Computed values

1. HfZrO4 (space group Pc), La on Hf's site, polar orthorhombic phase, Hf and Zr in alternate (001) planes, charge 0, spin 1/2, about C1 symmetry, nucleus: Hf with 7 O at 2.02 to 2.23 Å, 2.2 Å from the atom with the most spin: r²SCAN on HSE06 geometries (remark: a lower, rearranged state exists; the defect's images may have set the spin's place; the isotropic part lacks core polarization) isotropic ¹⁷⁷Hf hyperfine coupling a -21.5 MHz, axial ¹⁷⁷Hf hyperfine coupling b (A∥ = a + 2b) -0.67 MHz
2. Hf₀.₅Zr₀.₅O₂ (polar orthorhombic, No. 29) doped with Y and Ta on 3.12% and 3.12% of the cation sites respectively, stress-free, one quasi-random Hf15Zr15YTaO64 cell, uniform polarization reversal with oxygen crossing the cation planes, through Pbcm: r²SCAN+rVV10 (remark: this method missed its lab check; real films switch at far lower fields) intrinsic coercive field from the path's steepest slope (forward) 15.9 MV/cm, intrinsic coercive field from the path's steepest slope (backward) 16.1 MV/cm
3. an isolated pair of neutral Mn and Rb atoms, lowest electronic state found, relative to the separate atoms: scalar-relativistic r²SCAN (remark: not checked against measurements) interaction energy (0.25 Å apart) 9586.9 eV, interaction energy (0.3 Å apart) 6335.9 eV, interaction energy (0.35 Å apart) 4268.7 eV, interaction energy (0.4 Å apart) 2921.4 eV, interaction energy (0.45 Å apart) 2078.4 eV, interaction energy (0.5 Å apart) 1528.2 eV
4. bare Mo(110), reaction MoCl5 → MoCl4* + Cl* at a full inhibitor layer of CF3COOH (bound by CF3COOH → C2OF3* + O* + ½ H2; 3.9 per nm²), less one molecule per cell,, 1.54 nm² cell: optB88-vdW//r²SCAN+rVV10 (remark: not checked against measurements; the inhibitors move aside, over an unknown barrier) reaction energy (from the separated reactants to the adsorbed products) -1.68 eV
5. wurtzite GaN with Yb on 16.7% of the cation sites, stress-free, one quasi-random Ga40Yb8N48 cell, single domain: DFT-LDA (remark: the same calculation in r2SCAN+rVV10 missed its lab check) piezoelectric constant d33 7.2 pm/V, piezoelectric constant d31 -3.2 pm/V, piezoelectric constant d15 -4.1 pm/V, piezoelectric constant d33,f of a clamped film (along c) 4.58 pm/V
6. dissociation of Al(N(CH₃)₂)3Cl* into Al(N(CH₃)₂)2Cl* and N(CH₃)₂* on Al/Co-terminated CoAl(110): r²SCAN+rVV10//rev-vdW-DF2 (remark: this method puts whole depositions too far uphill; the slab's lower magnetic state isn't used) reaction energy (each species adsorbed separately) -0.52 eV
7. low quartz (silicon(IV) oxide), vanadium substituting for silicon, charge -1, spin 1, about C2 symmetry, nucleus: O with 1 Si at 1.58 Å and 1 V at 1.86 Å, 1.86 Å from the atom with the most spin, mean of 4 alike: HSE principal ¹⁷O hyperfine value (smallest in size) 2.09 MHz, principal ¹⁷O hyperfine value (middle in size) 3.12 MHz, principal ¹⁷O hyperfine value (largest in size) 6.52 MHz, core-polarization part of the isotropic ¹⁷O hyperfine coupling 1.31 MHz
8. non-crystalline HfO₂ with 6.7 surface OH groups per square nanometer, (cyclopentadienyl)tris(dimethylamido)hafnium adsorbed on a full inhibitor layer of HCOOH (bound by HCOOH + OH* → CHO2* + H2O; 6.7 per nm²), 1.19 nm² cell, gas at 10 Pa: transition-state theory on r²SCAN+rVV10 (remark: not checked against measurements; one patch of a glass that a learned potential made; with estimated vibrations) log10 of the equilibrium fractional coverage by the intact molecule, ignoring reactions (250 °C) -6.0
9. Ruddlesden-Popper phase Sr₃Hf₂O₇, (001) film at 0% biaxial strain, space group Cmc21, the ideal Ruddlesden-Popper cell's axes a ≤ b: PBEsol on r²SCAN+rVV10 geometries (remark: not checked against measurements) mean Born effective charge of Sr along a 2.42 e, mean Born effective charge of Sr along b 2.42 e, mean Born effective charge of Sr along c 2.62 e, mean Born effective charge of Hf along a 5.65 e, mean Born effective charge of Hf along b 5.65 e, mean Born effective charge of Hf along c 5.23 e
10. P adlayer on the Rh(111) surface, 1.01 nm² cell: optB88-vdW//rev-vdW-DF2 mean formation energy per adsorbate (1.0 per nm², against PH3(g) and H2(g)) -2.18 eV, mean formation energy per adsorbate (4.0 per nm², against PH3(g) and H2(g)) -2.15 eV, mean formation energy per adsorbate (6.0 per nm², against PH3(g) and H2(g)) -2.09 eV, mean formation energy per adsorbate (7.9 per nm², against PH3(g) and H2(g)) -1.94 eV, mean formation energy per adsorbate (9.9 per nm², against PH3(g) and H2(g)) -1.63 eV, mean formation energy per adsorbate (11.9 per nm², against PH3(g) and H2(g)) -1.34 eV
11. B4 Al₀.₇₅Sc₀.₂₅N with 2.08% P occupancy of the anion site, stress-free, one quasi-random Al36Sc12PN47 cell: r²SCAN (remark: the same calculation in r2SCAN+rVV10 missed its lab check) optical permittivity perpendicular to c 4.87, optical permittivity along c 5.14
12. SiH₃Cl adspecies on the Si termination of tetragonal MoSi₂(112): rev-vdW-DF2 (remark: this method missed its lab check on binding energies) harmonic free energy of adsorption at 10 Pa (200 °C) 0.74 eV, harmonic free energy of adsorption at 10 Pa (300 °C) 0.95 eV, harmonic free energy of adsorption at 10 Pa (400 °C) 1.15 eV